DFT results

Within r2SCAN meta-GGA, the Hg_Ag defect in orthorhombic Rb2AgBr3 (space group Pnma) (substituted fraction x = 1/8) (remark: doubtful: a missing or small moment may come from starting with too little spin, or none) is found to have a computed largest energy gap near the Fermi level of 1.556 eV and a computed electronic gap between occupied and empty levels of 0.000 eV.
The Pb_In defect in monoclinic In2Al2AsSb3 (space group C2) (substituted fraction x = 1/8) was studied in HSE06 hybrid DFT, where its computed largest energy gap near the Fermi level equals 0.325 eV and its computed electronic gap between occupied and empty levels equals 0.000 eV.
Within HSE06 hybrid DFT, tetragonal Au12Cu3Zn (space group P4/mmm) is found to have a bulk modulus B0 of 141 GPa.
The neutral V_Se defect (site 3 of 3) in trigonal Mg4Zn4S5Se3 (space group P3m1) (48-site supercell) was studied in r2SCAN meta-GGA, where its average outward displacement of the defect's nearest neighbors equals -0.323 Å and its largest host-atom relaxation distance equals 0.324 Å.
Within r2SCAN meta-GGA, monoclinic Cs2Tl3Cl5 (space group C2/m) is found to have a cell volume per atom of 37 Å^3/atom.
Within r²SCAN+D3(BJ)+SOC, ScSbSeTe2 (space group C2/m) is found to have an average electron effective mass of 0.56 m₀.
The Cd_Mg defect in tetragonal Mg2Rh5ZnB2 (space group P4/mbm) (substituted fraction x = 1/8) was studied in r2SCAN meta-GGA, where its density of electronic states g(E) within roughly 0.4 eV on either side of the Fermi level equals 0.316 states/eV per atom.
tetragonal Ta4Rh5In (space group P4/mmm) was studied in r2SCAN meta-GGA, where its density of electronic states g(E) within roughly 0.2 eV on either side of the Fermi level equals 0.693 states/eV per atom.